Computed values

hexagonal RbHgAs (P63/mmc, hexagonal), (11-23) facet by r²SCAN (remark: perhaps lowered by a distortion) => surface energy γ 0.31 J/m2
tetragonal Zr3Bi (I-4, tetragonal), (110) facet by r²SCAN => surface energy γ 1.22 J/m2
orthorhombic ZrAu3 (Pmmn, orthorhombic), (021) facet by r2SCAN+rVV10 => surface energy γ 1.48 J/m2
tetragonal Cu2CdGeTe4 (I-42m, tetragonal), (102) facet by r²SCAN => surface energy γ 0.37 J/m2
Cu6InO8 (Fm-3m), (111) surface by r²SCAN => surface energy γ 0.83 J/m2
rhombohedral Th2CN (R-3m, rhombohedral), (10-14) facet by r2SCAN+rVV10 => surface energy γ 1.21 J/m2
Ba2PtZn (P63/mmc), (0001) surface by r2SCAN+rVV10 => surface energy γ 0.30 J/m2
orthorhombic Sr2IrSi (Pnma, orthorhombic), (301) facet by r²SCAN => surface energy γ 0.63 J/m2
cubic ZrAuIn (F-43m, cubic), (111) facet by r²SCAN (remark: may be polar) => surface energy γ 1.47 J/m2
orthorhombic Ba4InO (Cmcm, orthorhombic), (041) facet by r2SCAN+rVV10 => surface energy γ 0.46 J/m2
tetragonal CaCdSi2P4 (I-4, tetragonal), (101) facet by r2SCAN+rVV10 (remark: perhaps lowered by a distortion) => surface energy γ 0.82 J/m2
monoclinic La2PdCu5 (P21/m, monoclinic), (21-1) facet by r²SCAN => surface energy γ 1.10 J/m2
cubic SrPdSi (P213, cubic), (210) facet by r²SCAN => surface energy γ 1.09 J/m2
tetragonal ZnGaAlS4 (I-4, tetragonal), (101) facet by r2SCAN+rVV10 => surface energy γ 0.88 J/m2
cubic Sc6Mg2N (Fm-3m, cubic), (311) facet by r²SCAN => surface energy γ 1.47 J/m2
triclinic SrPd6HgBi4 (P-1, triclinic), (11-1) facet by r²SCAN => surface energy γ 0.65 J/m2
V3CAs (Cmcm), (130) surface by r²SCAN => surface energy γ 1.35 J/m2
tetragonal barium trisulfide (P-421m, tetragonal), (001) facet by r²SCAN => surface energy γ 0.40 J/m2
tetragonal Sc16MnAl47 (I4/mmm, tetragonal), (110) facet by PBEsol => surface energy γ 1.51 J/m2
AlC4N2H4Br3 (C2/c), (111) surface by r2SCAN+D4 => surface energy γ 0.18 J/m2
Sn16O31S (Fmm2), (001) surface by r²SCAN => surface energy γ 1.17 J/m2
orthorhombic In3AsS2 (Immm, orthorhombic), (013) facet by r²SCAN => surface energy γ 0.23 J/m2
tetragonal HfZr2Ge2 (P4/mbm, tetragonal), (211) facet by r2SCAN+rVV10 => surface energy γ 2.06 J/m2
cubic V6AuAl (Pm-3, cubic), (321) facet by r²SCAN => surface energy γ 2.41 J/m2
tetragonal CdSb2 (I4122, tetragonal), (321) facet by r2SCAN+rVV10 (remark: may be polar) => surface energy γ 0.56 J/m2
rhombohedral Mg2Co3Si (R-3m, rhombohedral), (11-23) facet by r²SCAN => surface energy γ 1.84 J/m2
MgHf(SO4)3 (R3c), (02-21) surface by r²SCAN => surface energy γ 0.87 J/m2
CdZn4Se5 (I-4), (132) surface by r2SCAN+rVV10 => surface energy γ 0.54 J/m2
olivine-type Mg2SiS4 (Pnma, orthorhombic), (121) facet by r2SCAN+rVV10 => surface energy γ 0.69 J/m2
orthorhombic CrSn7O16 (Immm, orthorhombic), (010) facet by r²SCAN => surface energy γ 1.23 J/m2
tetragonal Ti3B2 (P4/mbm, tetragonal), (100) facet by r²SCAN => surface energy γ 2.62 J/m2
orthorhombic Fe2Co5Al (Pbam, orthorhombic), (010) facet by r²SCAN => surface energy γ 2.41 J/m2